Task: estimate the DD-RSH-CAM result for a substitutional Hf impurity at the Sr site in cubic strontium titanate (Pm-3m) (remark: further charges may be stable; The perfect crystal gains by a distortion that a defect or a carrier set off in another calculation, so it is probably unstable at 0 K, and these numbers are for the undistorted form; this method failed its lab check on such levels).
Answer: Ec − ε(+2/+1) 0.32 eV

Task: estimate the r²SCAN result for ScMn2Al10 (Cmcm).
Answer: universal elastic anisotropy index 0.39

Q: What does r²SCAN give for monoclinic HgNd2O4 (C2/m)?
A: The electric field gradient Vzz at Hg is -68.5 ×10²¹ V/m², the η of the EFG at Hg is 0.10, the magnitude of the Hg quadrupole coupling constant is 641 MHz and the maximum mercury nuclear quadrupole resonance (NQR) frequency is 321 MHz.

Q: What does r²SCAN give for Cu2Hg2SF6 (Fd-3m)?
A: The electric field gradient Vzz at Hg is -54.8 ×10²¹ V/m² and the η of the EFG at Hg is 0.00.

Q: What does r²SCAN give for tetragonal silver lanthanum molybdate (I-4)?
A: The Ag RMS displacement per axis at 0 K is 0.047 Å, the La RMS displacement per axis at 0 K is 0.034 Å, the Mo RMS displacement per axis at 0 K is 0.037 Å and the O RMS displacement per axis at 0 K is 0.063 Å.

Q: What does r2SCAN with spin–orbit coupling give for rhombohedral AcB2MoO6 (R-3)?
A: The MAE/V is -0.51 MJ/m³ and the anisotropy energy E_ani is -0.40 meV per magnetic atom.

Task: estimate the r2SCAN with spin–orbit coupling result for CrMn3Co4 (I4/mmm).
Answer: MAE/V -0.11 MJ/m³ and anisotropy energy E_ani -0.0085 meV per magnetic atom

Q: What does r2SCAN+rVV10 give for orthorhombic AgAuBaSe2 (Cmme)?
A: The η of the EFG at Ba is 0.05.

Q: What does r²SCAN give for tetragonal Ir2Mg2PdZn5 (P4/mbm)?
A: The magnitude of the Ir quadrupole coupling constant is 185 MHz and the maximum iridium nuclear quadrupole resonance (NQR) frequency is 95.3 MHz.

Task: estimate the r2SCAN+rVV10 with HSE06 band edges result for Sn on Bi's site in alpha-Bi2O2(SeO3) (Aem2) (site 4c at 0.38 0.25 0.47, in the growth that favours it most).
Answer: formation energy at the VBM for charge state +1 -0.59 eV

Q: What does r2SCAN with spin–orbit coupling give for electron carriers in monoclinic Ba5Nb2O11 (C2/c)?
A: The thermopower at 600 K for a doping level of 1e+18 cm⁻³ is -681 μV K⁻¹, the thermopower at 600 K for a doping level of 1e+19 cm⁻³ is -483 μV K⁻¹, the thermopower at 600 K for a doping level of 1e+20 cm⁻³ is -286 μV K⁻¹ and the thermopower at 600 K for a doping level of 1e+21 cm⁻³ is -109 μV K⁻¹.

Task: estimate the r2SCAN+rVV10 result for the 197Au Mössbauer spectrum of AuInZrTe3 (P21/m).
Answer: quadrupolar splitting for Au 0.44 mm/s, electric field gradient Vzz at Au 4.05 ×10²¹ V/m² and η of the EFG at Au 0.42

Task: estimate the r2SCAN with spin–orbit coupling result for rhombohedral Ni3Pd3Se8 (R-3m).
Answer: MAE/V 0.12 MJ/m³ and anisotropy energy E_ani 0.19 meV per magnetic atom

Q: What does r2SCAN with spin–orbit coupling give for rhombohedral Ni9Sr2Y (R-3m)?
A: The orbital moment μL of Y for spins parallel to the a axis is -0.004 Bohr magnetons.

Task: estimate the r2SCAN with HSE06 band edges result for a substitutional Cl impurity at the O site in orthorhombic zinc gallate (Imma) (8i, frac. coords. 0.24 0.25 1.0, growth conditions minimizing the defect's E_form) (remark: further charges may be stable).
Answer: formation energy with the Fermi level at midgap 1.06 eV

Task: estimate the r²SCAN result for the 193Ir Mössbauer spectrum of CoIr2 (Immm).
Answer: quadrupolar splitting for Ir -0.69 mm/s, electric field gradient Vzz at Ir -4.07 ×10²¹ V/m² and η of the EFG at Ir 0.80

Task: estimate the HSE result for orthorhombic Co3Ni6S8 (Imm2).
Answer: calculated electronic band gap 0.5 eV

Q: What does r2SCAN with spin–orbit coupling give for Ti4CrAl3 (P4/mmm)?
A: The MAE/V is -0.0088 MJ/m³ and the anisotropy energy E_ani is -0.0068 meV per magnetic atom.

Q: What does HSE give for a Si interstitial in tetragonal CdSb2Si (I-42d) (remark: further charges may be stable)?
A: The ε(+2/0) − Ev is 0.28 eV, the Ec − ε(+2/0) is 0.66 eV, the ε(0/−2) − Ev is 0.85 eV and the Ec − ε(0/−2) is 0.09 eV.

Task: estimate the r2SCAN with spin–orbit coupling result for triclinic K4MnO4 (P-1).
Answer: μ_orb of Mn (spins ∥ [−0.09 −0.21 1]) -0.029 Bohr magnetons

Q: What does r2SCAN+rVV10 shifted to the HSE06 gap give for tetragonal CsI2 (I4/mmm)?
A: The refractive index at 589 nm is 3.34.

Task: estimate the r2SCAN with spin–orbit coupling result for ScCr2B6 (P6/mmm).
Answer: orbital magnetic moment of chromium with spins along c -0.003 Bohr magnetons and orbital moment μL of Cr for spins parallel to the a axis -0.014 Bohr magnetons

Q: What does r²SCAN give for a neutral Ir vacancy in orthorhombic IrNiRuTa (Pmmm) (Ir-rich limit)?
A: The E_f (unrelaxed) is 3.15 eV.

Task: estimate the r²SCAN result for orthorhombic As3P (Pmm2).
Answer: visible transmittance T_vis at a film thickness of 10 nm 16 %

Q: What does r²SCAN give for PdAg4Au4 (I4/mmm)?
A: The electric field gradient Vzz at Au is -5.25 ×10²¹ V/m², the η of the EFG at Au is 0.42, the magnitude of the Au quadrupole coupling constant is 69.4 MHz and the maximum gold nuclear quadrupole resonance (NQR) frequency is 35.7 MHz.

Q: What does r²SCAN give for tetragonal AuPt6Rh (P4/mmm)?
A: The electric field gradient Vzz at Au is 3.15 ×10²¹ V/m², the η of the EFG at Au is 0.00, the magnitude of the Au quadrupole coupling constant is 41.6 MHz and the maximum gold nuclear quadrupole resonance (NQR) frequency is 20.8 MHz.

Q: What does r2SCAN+rVV10 give for monoclinic Ba4PtRh (C2/c)?
A: The V/N is 42 Å³ per atom.

Q: What does r2SCAN with HSE06 band edges give for a substitutional Cl impurity at the O site in tetragonal Cu2O4Sr (I4_1/a) (remark: further charges may be stable)?
A: The donor ionization energy (+1/0) is 0.60 eV.

Task: estimate the r2SCAN with spin–orbit coupling result for MnSc2ZrS6 (R3).
Answer: μ_orb of Mn (spins ∥ [0.01 1 0]) 0.004 Bohr magnetons and μ_orb of Mn (spins ∥ [1 0.48 −0.30]) 0.005 Bohr magnetons

Task: estimate the r2SCAN with HSE06 band edges result for a substitutional Cl impurity at the O site in orthorhombic gallium vanadate (Cmcm) (at (0, 0.24, 0.03), Wyckoff 8f, defect E_form minimized over allowed chemical potentials) (remark: further charges may be stable).
Answer: formation energy at the VBM for charge state +1 -0.70 eV

Q: What does r2SCAN with spin–orbit coupling give for tetragonal F2Mn2OSe2Sr2 (I4/mmm)?
A: The orbital magnetic moment of manganese with spins along c is 0.003 Bohr magnetons and the orbital moment μL of Mn for spins parallel to the a axis is 0.008 Bohr magnetons.

Task: estimate the r²SCAN result for monoclinic AuMgPd3 (C2/c).
Answer: electric field gradient Vzz at Au -8.99 ×10²¹ V/m² and η of the EFG at Au 0.56